We ran r2SCAN on HSE06 geometries on Ga on In's site next to interstitial O in bixbyite In2O3 in Ia-3 (charge +1, spin 1/2, on the In site with 6 O at a mean 2.19 Å, about C1 symmetry, nucleus: In with 6 O at 2.13 to 2.24 Å, 4.7 Å from the atom with the most spin) and found that its quadrupole coupling eQVzz/h of ¹¹⁵In is -84.7 MHz and its net spin on the atom (in its Voronoi cell) is 0.001 electrons.
We ran PBEsol ΔSCF on r2SCAN+rVV10 geometries on a Cl atom (in AlCl2; bonded to Al; accepting an H bond from O; one of 2 alike) of the adsorbed product of the step O-H* + AlCl3 → O-AlCl2* + HCl on hydroxylated hexagonal La2O3(0001) with a surface OH concentration of 10.0 × 10¹⁴ cm⁻² (areal coverage of 0.83 per square nanometer) (remark: its lab check passed, but had no case like this; one of several forms of this termination; the surface is metastable, as it has a lower form; the product may have lower forms; a little less sure, as it converged slowly) and found that its core-level Cl 2p3/2 binding energy (from the vacuum level of the adsorbate-free surface, calibrated to one measured line) is 203.01 eV.
We ran ωB97M-V//ωB97X-D3(BJ) (ωB97X-V for some structures) on the gas-phase reaction Ru(cymene) + Si(OH)3(Si(OH)3) → Ru(Si(OH)3)2(cymene) (second reactant: a molecular model of an oxygen vacancy, which is an Si-Si bond; surface modeled: silica; cymene: p-cymene) (remark: not checked against measurements; the new group bends back onto the metal, which a surface may not allow) and found that its reaction enthalpy at 298 K is -301.1 kJ/mol, its Gibbs energy of reaction at 100 °C and 1 bar is -209.5 kJ/mol, its Gibbs energy of reaction at 200 °C and 1 bar is -184.4 kJ/mol, its Gibbs energy of reaction at 300 °C and 1 bar is -159.4 kJ/mol and its Gibbs energy of reaction at 400 °C and 1 bar is -134.4 kJ/mol.
When SiH2I adsorbed on Si-terminated tetragonal MoSi2(112) precovered with 3.6 (Cp) per nm² (1.65 nm² surface supercell) is calculated with optB88-vdW//rev-vdW-DF2 (remark: the same calculation in rev-vdW-DF2 missed its lab check on clean surfaces; the layer rearranges into a higher form than its reference, and a lower one may exist; the search may have missed a lower arrangement of the layer; the clean surface's cell may differ in width), the change in adsorption energy from the clean surface (positive if weaker) is 0.94 eV.
We ran PBEsol ΔSCF on r2SCAN geometries on the (V_O + La_Hf) complex in monoclinic HfO2 in P2_1/c (charge -1, on the O site with 3 Hf at 2.04 to 2.14 Å, atom: Hf with 6 O at 2.08 to 2.34 Å, 2.0 Å from the defect) (remark: such values missed their lab check, which had only other elements; the frozen core may make Hf's shifts 10 to 20% too large) and found that its core-level Hf 4f binding-energy shift (relative to the perfect crystal) is -0.68 eV.
We ran r2SCAN meta-GGA on the recoil ejection of SiI from the surface of Si(111) with an on-top H monolayer (one per top Si) in which I replaces H at an areal density of 7.8 nm⁻² (whole SiI group kicked along the outward surface normal, 3 Si–Si bonds to the surface, group's Si atom 2.45 Å below the topmost atom, 1.15 nm² cell, 0 K) (remark: this method missed its lab check on differences between elements' cohesive energies) and found that its frozen-atom removal energy (to take neutral SiI far away with every atom frozen) is 5.62 eV.
We ran r2SCAN+rVV10//rev-vdW-DF2 on Al(CH3CH(CH2)CH3)2(hfac) adsorbed on Al/Cu-terminated η2-CuAl(001) (axes b < c < a) (hfac: hexafluoroacetylacetonate) (remark: the same calculation in rev-vdW-DF2 missed its lab check) and found that its adsorption energy (negative if bound) is -3.28 eV and its formation energy (against Al(s), CH4(g), H2O(g), HF(g) and H2(g)) is 11.09 eV.
When AlH(CH3)2 adsorbed on Al-terminated γ-TiAl(110) precovered with 4.4 N(CH3)2 per nm² (1.37 nm² surface supercell) is calculated with optB88-vdW//rev-vdW-DF2 (remark: the same calculation in rev-vdW-DF2 missed its lab check on clean surfaces; the layer rearranges into a higher form than its reference, and a lower one may exist; an adsorbed state may be short-lived), the adsorption energy (negative if bound) is -0.79 eV and the change in adsorption energy from the clean surface (positive if weaker) is 0.71 eV.
We ran LAK on r2SCAN geometries on an In atom (bonded to 5 O at 2.13 to 2.20 Å) in amorphous indium-gallium oxide (1:5 In:Ga) (quenched structure 8, no defects) (remark: such values missed their lab check, which had only other elements; a learned potential made the glass) and found that its quadrupole coupling C_Q of ¹¹⁵In is 232 MHz.
We ran r2SCAN+rVV10//rev-vdW-DF2 on MoO2Br2* dissociation to MoO2Br* + Br* on CO/Mo(110) with 10.7 CO species/nm² (1.12 nm² surface supercell) (remark: the same calculation in rev-vdW-DF2 missed its lab check on clean surfaces' barriers; the saddle has no imaginary mode on a rigid slab; any barrier to entering the layer is left out) and found that its energy of the transition state relative to the gas-phase reactant is -1.45 eV.
When the (Mg_Si + Al_Si) complex in 4H-SiC in P6_3mc (lowest-energy configuration for each charge state) is calculated with HSE06 hybrid DFT (remark: the spin is unsure; not checked against measurements), the change in formation energy at a hydrostatic volume change of -1.5% (charge 0) is 242 meV, the change in formation energy at a hydrostatic volume change of +1.5% (charge 0) is -241 meV, the change in formation energy at -2% biaxial strain in the (001) plane (charge 0) is 559 meV, the change in formation energy at +2% biaxial strain in the (001) plane (charge 0) is -617 meV, the change in formation energy at -1% strain under uniaxial stress along [100] in the most favourable orientation (charge 0) is 103 meV and the change in formation energy at +1% strain under uniaxial stress along [100] in the most favourable orientation (charge 0) is -128 meV.
We ran PBEsol ΔSCF on HSE06 geometries on an O atom (bonded to 1 Al at 1.76 Å, 1 Ga at 1.85 Å and 1 Mg at 1.99 Å; bonded to the added Mg; 0.5 Å into the amorphous Al2O3 from the interface) at a Ga dangling bond (backed by two As and one O) with Mg in place of the Ga (charge 0; at the interface) in a stack of Al2O3/GaAs(001) stack (Ga-terminated substrate) (remark: atoms' shifts narrowly missed their lab check; one small model of the interface; includes a wider rearrangement of the stack; atoms move off their sites; the defect has rebonded away from its first site) and found that its core-level O 1s binding-energy shift (relative to the mean line inside the amorphous Al2O3 without the defect) is -1.66 eV, its initial-state part of the O 1s shift (relative to the mean line inside the amorphous Al2O3 without the defect) is -0.77 eV and its final-state (screening) part of the O 1s shift (relative to the mean line inside the amorphous Al2O3 without the defect) is -0.89 eV.